Crystal & Symmetry & System & Theory & Remark & ΔE$_{sub}$ [eV] \\
\hline
Sc$_3$Cu & Pnma & Zn$_{Cu}$, 1 out of 8 & r2SCAN & - & -0.11 \\
CaLaIr & Pnma & Sr$_{Ca}$, 1 out of 8 & vdW-DF-C09 & doubtful: it includes the strain energy of another functional's geometry & 0.10 \\
Y$_3$Ag$_3$Al$_8$ & C2/m & Si$_{Al}$ (5-fold site), 1 out of 16 & optB88-vdW & doubtful: it includes the strain energy of another functional's geometry & 0.38 \\
ScAl$_2$B$_3$N$_6$ & Cm & Sn$_{Al}$ (site 2 of 2), 1 out of 6 & HSE06 & - & 6.49 \\
ordered Ta$_{0.5}$Nb$_{0.5}$As$_{0.125}$P$_{0.875}$ & Cm & Zr$_{Ta}$ (site 2 of 4), 1 out of 8 & PBEsol & - & -0.38 \\
In$_2$AlN$_3$ & R3 & As$_{N}$ (site 2 of 4), 1 out of 24 & r2SCAN+D4 & - & 2.96 \\
YSc4CuS8 & R3m & P substituting for S (next to 1 Cu and 3 Sc), 1 in 16 & r2SCAN & - & 2.83 \\
cesium silver niobium selenide Cs2AgNbSe4 & C2/c & iodine substituting for selenium (I(Se)), 1 in every 16 substituted & HSE06 & - & 0.87 \\
kesterite-type Cu$_2$ZnGeTe$_4$ & - & Sn$_{Te}$, 1 out of 16 & PET-OMat-S (machine-learned potential) & - & 1.21 \\
manganese zinc titanium oxide MnZnTi2O6 & R3 & cadmium substituting for zinc (Cd(Zn)), 1 in every 4 substituted & r2SCAN+rVV10 & - & 0.77 \\
MnPt$_3$Al$_2$ & P4/mmm & Co$_{Pt}$ (next to 8 Al and 4 Pt), 1 out of 12 & PBEsol & - & 0.72 \\
TaNbCo$_3$Cu & Amm2 & Mo$_{Ta}$, 1 out of 6 & PET-OMAD-S (machine-learned potential) & - & 0.50 \\
SbAsTe$_3$ & Pnma & Bi$_{Te}$ (next to 1 As and 2 Sb), 1 out of 24 & vdW-DF & doubtful: it includes the strain energy of another functional's geometry & 0.77 \\
SnSb$_2$Te$_4$ & R-3m & Cr$_{Sb}$, 1 out of 8 & OFR2 & doubtful: it includes the strain energy of another functional's geometry & -0.06 \\
UO$_2$F$_2$ & - & S$_{F}$ in a sheet, 1 out of 14 & PBEsol & - & 5.52 \\
CaRhZn & C2/m & Ga$_{Zn}$, 1 out of 12 & r2SCAN+D3(BJ) & doubtful: it includes the strain energy of another functional's geometry & -0.62 \\